Simulation summary

compound  space group  system  method  remark  formation energy [eV]
Hf3Zr3TiN8  R-3m, #166  neutral nitrogen vacancy (V_N) (6-fold site), supercell size: 60 atoms, reference: pure elements  DFT (r2SCAN)  doubtful  4.35
Ga2B3N5  Cm, #8  neutral nitrogen vacancy (V_N) (site 2 of 5), supercell size: 30 atoms, reference: pure elements  hybrid DFT (HSE06)  -  3.02
InAl3B2P6  P1, #1  neutral antisite boron on the phosphorus sublattice (B_P) (site 6 of 6), supercell size: 24 atoms, reference: pure elements  PET-OMat-S (machine-learned potential)  -  2.02
LiCa2TcH6  Fm-3m, #225  neutral antisite technetium on the lithium sublattice (Tc_Li), supercell size: 40 atoms, reference: pure elements  DFT (LDA)  doubtful: it includes the strain energy of another functional's geometry  2.44
NiTeS  -  neutral sulfur vacancy (V_S) in a sheet, supercell size: 36 atoms, reference: pure elements  DFT (r2SCAN)  -  0.27
Pd5Cu4  I4/mmm  neutral Cu-on-Pd antisite (next to 6 Cu and 6 Pd), 27-atom cell, Cu-rich  MACE-MPA-0 (machine-learned potential)  -  -0.25
ZnSn4  C2/c, #15  neutral argon interstitial (Ar_i), in the tin-rich limit, using a cell of 30 atoms  DFT-PBEsol  doubtful: the cells may differ in a second way, such as a distortion that only some of them made, so their differences needn't come from the stated change  2.01
Po2Bi2Se  R-3m, #166  neutral antisite polonium on the selenium sublattice (Po_Se), supercell size: 35 atoms, reference: pure elements  DFT (LDA)  doubtful: it includes the strain energy of another functional's geometry  0.71